Q: What does harmonic transition-state theory on RPBE//rev-vdW-DF2 give for SiFI2(ads) → SiFI(ads) + I(ads) on Si-terminated TaSi2(10-12) (remark: the surface itself rearranges)?
A: The log10 of the site-normalized backward rate constant in s⁻¹ at unit coverages, 300 °C is 10.9.

Q: What does harmonic transition-state theory on r2SCAN+rVV10//rev-vdW-DF2 give for the surface reaction CoH(PF3)3_ads → CoH(PF3)2_ads + PF3_ads at the Co/Si-terminated (100) surface of CoSi (remark: the same calculation in rev-vdW-DF2 missed its lab check on barriers; the slab's lower magnetic state isn't used)?
A: The log10 of the site-normalized backward rate constant in s⁻¹ at unit coverages, 300 °C is -3.7.

Task: estimate the harmonic transition-state theory on rev-vdW-DF2 result for the reaction MoCl2* → MoCl* + Cl* on Mo(110) precovered with 5.3 C per nm² (1.12 nm² cell) (remark: this method missed its lab check on clean surfaces' barriers; the surface itself rearranges; the layer rearranges into a higher form than its reference, and a lower one may exist; the layer has a lower arrangement that the search missed).
Answer: log10 of the site-normalized backward rate constant in s⁻¹ at unit coverages, 300 °C 4.2

Q: What does harmonic transition-state theory on optB88-vdW//rev-vdW-DF2 give for the reaction Al(CH3)2* + TiBr4* → Al(CH3)2Br* + TiBr3* on Al-terminated γ-TiAl(110) (remark: the same calculation in rev-vdW-DF2 missed its lab check on barriers)?
A: The log10 of the site-normalized backward rate constant in s⁻¹ at unit coverages, 300 °C is 11.5.

Q: What does harmonic transition-state theory on rev-vdW-DF2 give for the Mo(NH)Cl4(a) + H(a) → Mo(NH)Cl3(a) + HCl(a) step on a β-Mo2N(001) slab with both Mo and N in the terminating layer (remark: this method missed its lab check on barriers; the program warned about an electronic state; close to its periodic image, so may depend on the cell's size; only an estimate, as no saddle converged)?
A: The log10 of the site-normalized backward rate constant in s⁻¹ at unit coverages, 300 °C is -2.7.

Task: estimate the harmonic transition-state theory on RPBE//rev-vdW-DF2 result for the dissociation of adsorbed Ir(CH2CHCH2)3 into adsorbed Ir(CH2CHCH2)2(CH2CCH2) and H on Ir(111).
Answer: log10 of the site-normalized backward rate constant in s⁻¹ at unit coverages, 300 °C -4.1 and log₁₀ of the surface reaction probability per collision from the gas phase at 300 °C -8.6

Task: estimate the harmonic transition-state theory on RPBE//rev-vdW-DF2 result for the reaction Al(CH3)2ClF* → Al(CH3)2Cl* + F* on Al-terminated Al3Ti(110) (remark: an adsorbate has partly split).
Answer: log10 of the site-normalized backward rate constant in s⁻¹ at unit coverages, 300 °C 10.3

Task: estimate the harmonic transition-state theory on RPBE//rev-vdW-DF2 result for the dissociation of adsorbed N2O into adsorbed NO and N on Rh(111).
Answer: log10 of the site-normalized backward rate constant in s⁻¹ at unit coverages, 300 °C -5.4 and log₁₀ of the surface reaction probability per collision from the gas phase at 300 °C -8.9

Q: What does harmonic transition-state theory on RPBE//rev-vdW-DF2 give for the elementary step SiHI2* + * → SiI2* + H* on tetragonal MoSi2(112) with Si termination (remark: a pose with a barely broken bond is lower)?
A: The log10 of the site-normalized backward rate constant in s⁻¹ at unit coverages, 300 °C is 6.2.

Q: What does harmonic transition-state theory on r2SCAN+rVV10//rev-vdW-DF2 give for dissociation of adsorbed P2 into 2 adsorbed P atoms on Al/Rh-terminated RhAl(110) (remark: the same calculation in rev-vdW-DF2 missed its lab check on barriers)?
A: The log10 of the site-normalized backward rate constant in s⁻¹ at unit coverages, 300 °C is 6.9.

Task: estimate the harmonic transition-state theory on RPBE//rev-vdW-DF2 result for H scission step BH2OC(CH3)(CHC(CH3)(O))* → BHOC(CH3)(CHC(CH3)(O))* + H* on the (0001) facet of Ru.
Answer: log10 of the site-normalized backward rate constant in s⁻¹ at unit coverages, 300 °C 9.8 and log₁₀ of the surface reaction probability per collision from the gas phase at 300 °C -1.1

Task: estimate the harmonic transition-state theory on optB88-vdW//rev-vdW-DF2 result for the surface step NH3* + F* ⟶ NH2* + HF* on CoSi2(111) terminated by Si (remark: the same calculation in rev-vdW-DF2 missed its lab check on barriers).
Answer: log10 of the site-normalized backward rate constant in s⁻¹ at unit coverages, 300 °C 9.5

Q: What does harmonic transition-state theory on rev-vdW-DF2 give for the reaction CHOH* → CH* + OH* on Si-terminated NbSi2(10-12) (remark: this method missed its lab check on barriers)?
A: The log10 of the site-normalized backward rate constant in s⁻¹ at unit coverages, 300 °C is -8.6.

Q: What does harmonic transition-state theory on r2SCAN+rVV10//rev-vdW-DF2 give for the reaction Co(Cp)* → Co* + (Cp)* on Al/Co-terminated CoAl(110) (remark: the same calculation in rev-vdW-DF2 missed its lab check on barriers; the energy of spin polarization is rev-vdW-DF2's; the program warned about an electronic state; may be too high, as its change with spin is borrowed; a much lower path may exist; DFT didn't follow the whole path; the slab's lower magnetic state isn't used)?
A: The log10 of the site-normalized backward rate constant in s⁻¹ at unit coverages, 300 °C is 7.9.

Q: What does harmonic transition-state theory on RPBE//rev-vdW-DF2 give for the bond-breaking step that turns adsorbed CH3CNCH2 into adsorbed CH2CNCH2 plus hydrogen adatom on Ni/Si-terminated NiSi(111) (remark: the surface itself rearranges)?
A: The log10 of the site-normalized backward rate constant in s⁻¹ at unit coverages, 300 °C is 2.4.

Task: estimate the harmonic transition-state theory on RPBE//rev-vdW-DF2 result for loss of one Cl atom from adsorbed SiCl2I2 to the surface, forming SiClI2* and Cl*, on Si-terminated TiSi2 (C54) (111).
Answer: log10 of the site-normalized backward rate constant in s⁻¹ at unit coverages, 300 °C -1.1 and log₁₀ of the surface reaction probability per collision from the gas phase at 300 °C -16.2